First-principles data

Sn3Si5 (I-42m) by LAK (remark: doubtful: it includes the strain energy of another functional's geometry) => formation energy per atom 0.72 eV per atom
NiAuSn8 (#21) by DFT (r2SCAN) (remark: doubtful: it includes the strain energy of another functional's geometry) => formation energy per atom 0.02 eV per atom